{"formula": "KLi₃Nb₄O₁₂", "sg": "R3", "xc": "GGA-PBEsol", "energy of mixing from LiNbO3 and KNbO3 in the R3c structure [meV/atom]": 46.26}